{"formula": "YPd5Al2", "sg": "I4/mmm", "xc": "DFT-r2SCAN", "free-carrier plasma frequency [eV]": 4.1, "r.m.s. band velocity at the Fermi level [×10⁶ m/s]": 0.66, "ħω_ln [meV]": 16, "λ-weighted rms phonon frequency √⟨ω²⟩ [meV]": 22, "EPC constant λ × second moment of the phonon energy ⟨ω²⟩ [meV²]": 62, "phonon energy at 50% of the integrated e-ph coupling strength λ [meV]": 15}
{"formula": "Mg3Ni2Al", "sg": "Fd-3m", "xc": "DFT-r2SCAN", "free-carrier plasma frequency [eV]": 4.5, "r.m.s. band velocity at the Fermi level [×10⁶ m/s]": 0.56, "N_↑(EF) + N_↓(EF) [per eV per atom]": 0.38, "electron-phonon interaction constant λel-ph": 0.17, "transport electron-phonon coupling constant": 0.18, "phonon energy at 50% of the integrated transport EPC strength λtr [meV]": 21}
{"formula": "SrAu4Cd2", "sg": "I4/mmm", "xc": "DFT-r2SCAN", "ħω_p,a [eV]": 5.5, "ħω_p,c [eV]": 5.1}
{"formula": "Ca2PtGe3", "sg": "P6/mmm", "xc": "DFT-r2SCAN", "free-carrier plasma frequency [eV]": 3.3, "r.m.s. band velocity at the Fermi level [×10⁶ m/s]": 0.64, "N_↑(EF) + N_↓(EF) [per eV per atom]": 0.23, "electron-phonon interaction constant λel-ph": 0.29, "transport electron-phonon coupling constant": 0.32, "phonon energy at 50% of the integrated transport EPC strength λtr [meV]": 11}
{"formula": "Ti3O2", "sg": "R-3c", "xc": "DFT-r2SCAN", "free-carrier plasma frequency [eV]": 1.8, "r.m.s. band velocity at the Fermi level [×10⁶ m/s]": 0.24, "ħω_ln [meV]": 27, "λ-weighted rms phonon frequency √⟨ω²⟩ [meV]": 34, "EPC constant λ × second moment of the phonon energy ⟨ω²⟩ [meV²]": 260, "phonon energy at 50% of the integrated e-ph coupling strength λ [meV]": 27}
{"formula": "Ti3GeN2", "sg": "P6_3/mmc", "xc": "DFT-r2SCAN", "free-carrier plasma frequency [eV]": 3.6, "r.m.s. band velocity at the Fermi level [×10⁶ m/s]": 0.37, "ħω_ln [meV]": 31, "λ-weighted rms phonon frequency √⟨ω²⟩ [meV]": 40, "EPC constant λ × second moment of the phonon energy ⟨ω²⟩ [meV²]": 860, "phonon energy at 50% of the integrated e-ph coupling strength λ [meV]": 30}
{"formula": "Ta4Nb", "sg": "I4/m", "xc": "DFT-r2SCAN", "ħω_p,a [eV]": 7.5, "ħω_p,c [eV]": 8.3}
{"formula": "Ca3PtAl3Ge2", "sg": "P-62m", "xc": "DFT-r2SCAN", "free-carrier plasma frequency [eV]": 3.3, "r.m.s. band velocity at the Fermi level [×10⁶ m/s]": 0.54, "N_↑(EF) + N_↓(EF) [per eV per atom]": 0.29, "electron-phonon interaction constant λel-ph": 0.28, "transport electron-phonon coupling constant": 0.29, "phonon energy at 50% of the integrated transport EPC strength λtr [meV]": 23}
{"formula": "ErZn12", "sg": "I4/mmm", "xc": "DFT-r2SCAN", "ħω_p,a [eV]": 5.2, "ħω_p,c [eV]": 7.2}
{"formula": "LaRu2B2", "sg": "Fddd", "xc": "DFT-r2SCAN", "ħω_p,a [eV]": 2.1, "plasma energy ħω_p in the b direction [eV]": 3.0, "ħω_p,c [eV]": 3.1}
{"formula": "RuO3", "sg": "P6322", "xc": "DFT-r2SCAN", "free-carrier plasma frequency [eV]": 2.4, "r.m.s. band velocity at the Fermi level [×10⁶ m/s]": 0.27, "N_↑(EF) + N_↓(EF) [per eV per atom]": 0.31, "electron-phonon interaction constant λel-ph": 0.26, "transport electron-phonon coupling constant": 0.26, "phonon energy at 50% of the integrated transport EPC strength λtr [meV]": 49}
{"formula": "ZrAl4C4", "sg": "P-3m1", "xc": "DFT-r2SCAN", "free-carrier plasma frequency [eV]": 1.8, "r.m.s. band velocity at the Fermi level [×10⁶ m/s]": 0.36, "N_↑(EF) + N_↓(EF) [per eV per atom]": 0.11, "electron-phonon interaction constant λel-ph": 0.23, "transport electron-phonon coupling constant": 0.33, "phonon energy at 50% of the integrated transport EPC strength λtr [meV]": 44}
{"formula": "La2Au3GaAl4", "sg": "P-4m2", "xc": "PBEsol + SOC", "ħω_p,a [eV]": 5.0, "ħω_p,c [eV]": 2.9}
{"formula": "ZrGa2", "sg": "Cmmm", "xc": "DFT-r2SCAN", "free-carrier plasma frequency [eV]": 4.2, "r.m.s. band velocity at the Fermi level [×10⁶ m/s]": 0.63, "N_↑(EF) + N_↓(EF) [per eV per atom]": 0.30, "electron-phonon interaction constant λel-ph": 0.31, "transport electron-phonon coupling constant": 0.33, "phonon energy at 50% of the integrated transport EPC strength λtr [meV]": 16}
{"formula": "NbCoSi", "sg": "Pnma", "xc": "DFT-r2SCAN", "ħω_p,a [eV]": 1.3, "plasma energy ħω_p in the b direction [eV]": 1.9, "ħω_p,c [eV]": 1.6}
{"formula": "Hf3Rh2In3", "sg": "P-62m", "xc": "PBEsol + SOC", "free-carrier plasma frequency [eV]": 3.5, "r.m.s. band velocity at the Fermi level [×10⁶ m/s]": 0.46, "N_↑(EF) + N_↓(EF) [per eV per atom]": 0.44, "electron-phonon interaction constant λel-ph": 0.34, "transport electron-phonon coupling constant": 0.37, "phonon energy at 50% of the integrated transport EPC strength λtr [meV]": 12}
{"formula": "Ti6Si2B", "sg": "P-62m", "xc": "DFT-r2SCAN", "ħω_p,a [eV]": 1.9, "ħω_p,c [eV]": 4.5}
{"formula": "Ta5As4", "sg": "I4/m", "xc": "PBEsol + SOC", "free-carrier plasma frequency [eV]": 2.5, "r.m.s. band velocity at the Fermi level [×10⁶ m/s]": 0.35, "ħω_ln [meV]": 17, "λ-weighted rms phonon frequency √⟨ω²⟩ [meV]": 20, "EPC constant λ × second moment of the phonon energy ⟨ω²⟩ [meV²]": 120, "phonon energy at 50% of the integrated e-ph coupling strength λ [meV]": 17}
{"formula": "C15 CaPd2", "xc": "DFT-r2SCAN", "free-carrier plasma frequency [eV]": 3.8, "r.m.s. band velocity at the Fermi level [×10⁶ m/s]": 0.41, "ħω_ln [meV]": 11, "λ-weighted rms phonon frequency √⟨ω²⟩ [meV]": 13, "EPC constant λ × second moment of the phonon energy ⟨ω²⟩ [meV²]": 40, "phonon energy at 50% of the integrated e-ph coupling strength λ [meV]": 10}
{"formula": "ScRhGa5", "sg": "P4/mmm", "xc": "DFT-r2SCAN", "free-carrier plasma frequency [eV]": 5.3, "r.m.s. band velocity at the Fermi level [×10⁶ m/s]": 0.82, "N_↑(EF) + N_↓(EF) [per eV per atom]": 0.27, "electron-phonon interaction constant λel-ph": 0.38, "transport electron-phonon coupling constant": 0.39, "phonon energy at 50% of the integrated transport EPC strength λtr [meV]": 16}
{"formula": "Sr3In11", "sg": "Immm", "xc": "DFT-r2SCAN", "free-carrier plasma frequency [eV]": 4.3, "r.m.s. band velocity at the Fermi level [×10⁶ m/s]": 0.75, "ħω_ln [meV]": 7.0, "λ-weighted rms phonon frequency √⟨ω²⟩ [meV]": 9.1, "EPC constant λ × second moment of the phonon energy ⟨ω²⟩ [meV²]": 48, "phonon energy at 50% of the integrated e-ph coupling strength λ [meV]": 6.9}
{"formula": "ThNiSi", "sg": "I4_1md", "xc": "PBEsol + SOC", "ħω_p,a [eV]": 3.0, "ħω_p,c [eV]": 2.6}
{"formula": "CaCu5-type LaCu5", "sg": "P6/mmm", "xc": "DFT-r2SCAN", "free-carrier plasma frequency [eV]": 5.1, "r.m.s. band velocity at the Fermi level [×10⁶ m/s]": 0.50, "N_↑(EF) + N_↓(EF) [per eV per atom]": 0.62, "electron-phonon interaction constant λel-ph": 0.50, "transport electron-phonon coupling constant": 0.53, "phonon energy at 50% of the integrated transport EPC strength λtr [meV]": 12}
{"formula": "SrCaNi2In4", "sg": "Amm2", "xc": "DFT-r2SCAN", "free-carrier plasma frequency [eV]": 4.2, "r.m.s. band velocity at the Fermi level [×10⁶ m/s]": 0.58, "ħω_ln [meV]": 11, "λ-weighted rms phonon frequency √⟨ω²⟩ [meV]": 14, "EPC constant λ × second moment of the phonon energy ⟨ω²⟩ [meV²]": 53, "phonon energy at 50% of the integrated e-ph coupling strength λ [meV]": 12}